DFT results

Al3 Co4 Ti1 (I4/mmm) was studied in r²SCAN, where its shear modulus G equals 123 GPa and its Young's modulus of elasticity equals 299 GPa.
Within GGA-PBEsol, Ag4 Mg1 Sc3 (P4/mmm) is found to have a shear modulus G of 32 GPa and a Young's modulus of elasticity of 84 GPa.
Within r²SCAN, F6 Pd1 Rb2 (Fm-3m) is found to have a shear modulus G of 10 GPa and a Young's modulus of elasticity of 25 GPa.
Within r2SCAN+rVV10, Sb1 Se3 Sn1 (R3m) is found to have a shear modulus G of 12 GPa and a Young's modulus of elasticity of 33 GPa.